Computed values

1. Rb2SmAcTe4 [P2/m]: r2SCAN+rVV10 formation energy per atom -1.71 eV atom⁻¹
2. AlInS3 [Cmc2_1]: r2SCAN+rVV10 Bader volume averaged over In sites 14.9 Å³, Bader volume averaged over Al sites 5.4 Å³, Bader volume averaged over S sites 30.3 Å³
3. SrCaZr8P12O48 [P-1]: r2SCAN shifted to the HSE06 gap refractive index along the c axis at 589 nm 1.67, na(589 nm) 1.67, refractive index n along b* at 589 nm 1.68
4. Sr2Au2Sn3 [Cmcm]: r2SCAN average interband ε₂ between 800 and 2500 nm 20
5. Nb4TiB6 [Cmmm]: r2SCAN average interband ε₂ between 800 and 2500 nm 39
6. Ga4RuCo2 [I4/mmm]: r2SCAN Co–Ga nearest-neighbor distance 2.50 angstrom, Ru–Ga nearest-neighbor distance 2.50 angstrom
7. Y3MgCuAu2In2 [Amm2]: r2SCAN N(EF) 0.54 per eV per atom
8. AmI3O9 [P2_1/c]: r2SCAN O 2p PDOS per atom integrated over occupied states 4.8, band center ε_2p − E_VBM of occupied O states -3.78 eV
9. MgHfZr [P4/nmm]: r2SCAN elastic constant C11 136 GPa, elastic constant C12 34.3 GPa, elastic constant C13 55.3 GPa, elastic constant C33 90.8 GPa, elastic constant C44 58.3 GPa, elastic constant C66 21.0 GPa
10. Ni3CaSr [P3m1]: r2SCAN+rVV10 Ca NQCC (absolute value) 1.79 MHz, highest pure quadrupole resonance frequency of calcium 0.383 MHz
11. Sn4Cu4La7SrO24 [Pm]: r2SCAN Cu spin moment magnitude (with SOC) 0.54 μ_B
12. PuAu2KBr8 [P-1]: r2SCAN+rVV10 EFG Vzz (K) -1.43 ×10²¹ V/m², (Vxx − Vyy)/Vzz at the K site 0.64, K NQCC (absolute value) 2.09 MHz, highest pure quadrupole resonance frequency of potassium 1.11 MHz